First-principles data

DFT-r2SCAN gives an O atom (bonded to 3 In and 1 Ga at 1.84 to 2.33 Å) in amorphous 10:1:1 indium-gallium-zinc oxide (defect-free, quenched sample 1) (remark: such values missed their lab check; a learned potential made the glass) a quadrupole coupling C_Q of ¹⁷O of 2.44 MHz and a field-gradient asymmetry η of 0.30.